compound & case & method & remark & result \\
\hline
amorphous SiO2 with 4.1 OH per nm² & reaction O-H* + HfCp2Me2 → O-Hf(C5H5)2Me* + CH4 (HfCp2Me2 = bis(cyclopentadienyl)dimethylhafnium), 1.45 nm² cell, gas at 10 Pa & transition-state theory on HSE06-D3(BJ)//r2SCAN+rVV10 & r2SCAN+rVV10 missed its lab check on sticking probabilities; a lower path may exist; one patch of a glass that a learned potential made; the slab has a lower form & log10 of the site-normalized net reaction rate in s⁻¹ at 150 °C, with competing channels neglected 4.1; log10 of the site-normalized net reaction rate in s⁻¹ at 250 °C, with competing channels neglected 4.1; log10 of the site-normalized net reaction rate in s⁻¹ at 350 °C, with competing channels neglected 4.0; log10 of the site-normalized net reaction rate in s⁻¹ at 450 °C, with competing channels neglected 3.7 \\
β-Si$_{3}$N$_{4}$(0001) surface with OH and NH densities of 6.0 and 6.0 nm⁻², respectively & reaction N-H* + Mo(NMe2)4 → N-Mo(NMe2)3* + HNMe2 (Mo(NMe2)4 = tetrakis(dimethylamido)molybdenum), 1.50 nm² cell, gas at 10 Pa & transition-state theory on rev-vdW-DF2//r2SCAN+rVV10 & this method missed its lab check on sticking probabilities; a higher saddle may lie on the way; a structure isn't fully relaxed; an unconfirmed saddle; its electronic state is in doubt; other bonds change too; the product isn't quite the equation's; the slab has a lower form; with estimated vibrations & log10 of the site-normalized net reaction rate in s⁻¹ at 150 °C, with competing channels neglected -10.7; log10 of the site-normalized net reaction rate in s⁻¹ at 250 °C, with competing channels neglected -9.5; log10 of the site-normalized net reaction rate in s⁻¹ at 350 °C, with competing channels neglected -8.6; log10 of the site-normalized net reaction rate in s⁻¹ at 450 °C, with competing channels neglected -7.9 \\
clean (0001) surface of ruthenium & reaction [C5H6O2]H* + Hf(NEtMe)4 → [C5H6O2]Hf(NEtMe)3* + HNEtMe (Hf(NEtMe)4 = tetrakis(ethylmethylamido)hafnium) at a full inhibitor layer of acetylacetone (enol) (bound by Hacac → C5H7O2* + ½ H2; 2.5 per nm²), 1.57 nm² cell, gas at 10 Pa & transition-state theory on r2SCAN+rVV10 & not checked against measurements; the top may be a constrained point on the way into the layer; with estimated vibrations & log10 of the site-normalized net reaction rate in s⁻¹ at 150 °C, with competing channels neglected -0.8; log10 of the site-normalized net reaction rate in s⁻¹ at 250 °C, with competing channels neglected -2.0; log10 of the site-normalized net reaction rate in s⁻¹ at 350 °C, with competing channels neglected -2.7 \\
clean (110) surface of tungsten & reaction [C4H10O3P]H* + HfCp(NMe2)3 → [C4H10O3P]Hf(C5H5)(NMe2)2* + HNMe2 (HfCp(NMe2)3 = (cyclopentadienyl)tris(dimethylamido)hafnium) at a full inhibitor layer of butylphosphonic acid (bound by BuPO3H2 → PC4H10O3* + ½ H2; 5.4 per nm²), 1.48 nm² cell, gas at 10 Pa & transition-state theory on optB88-vdW//r2SCAN+rVV10 & not checked against measurements; from a constrained structure, not a true saddle; the final products' energy is unknown; with estimated vibrations & log10 of the site-normalized net reaction rate in s⁻¹ at 150 °C, with competing channels neglected -70.6; log10 of the site-normalized net reaction rate in s⁻¹ at 250 °C, with competing channels neglected -58.5; log10 of the site-normalized net reaction rate in s⁻¹ at 350 °C, with competing channels neglected -50.2 \\
amorphous Al2O3 with 7.2 OH per nm² & reaction [C2H2N3]* + Mo(CO)6 → [C2H2N3]Mo(CO)5* + CO at a full inhibitor layer of 1,2,4-triazole (bound by triazole + OH* → C2H2N3* + H2O; 2.7 per nm²), 1.11 nm² cell, gas at 10 Pa & transition-state theory on rev-vdW-DF2//r2SCAN+rVV10 & not checked against measurements; an unconfirmed saddle; one patch of a glass that a learned potential made; the slab has a lower form; with estimated vibrations & log10 of the site-normalized net reaction rate in s⁻¹ at 150 °C, with competing channels neglected -12.3; log10 of the site-normalized net reaction rate in s⁻¹ at 250 °C, with competing channels neglected -9.9; log10 of the site-normalized net reaction rate in s⁻¹ at 350 °C, with competing channels neglected -8.3 \\
non-crystalline HfO$_{2}$ with 6.7 surface OH groups per square nanometer & reaction O-H* + Hf(OtBu)4 → O-Hf(OtBu)3* + tBuOH (Hf(OtBu)4 = tetrakis(tert-butoxo)hafnium) at a full inhibitor layer of butanethiol (bound by BuSH + OH* → C4H9S* + H2O; 3.3 per nm²), 1.19 nm² cell, gas at 10 Pa & transition-state theory on optB88-vdW//r2SCAN+rVV10 & not checked against measurements; a surface atom is drawn up, over an unknown barrier; an unconfirmed saddle; crowded by its periodic images; one patch of a glass that a learned potential made; with estimated vibrations & log10 of the site-normalized net reaction rate in s⁻¹ at 150 °C, with competing channels neglected -9.6; log10 of the site-normalized net reaction rate in s⁻¹ at 250 °C, with competing channels neglected -8.9; log10 of the site-normalized net reaction rate in s⁻¹ at 350 °C, with competing channels neglected -8.7 \\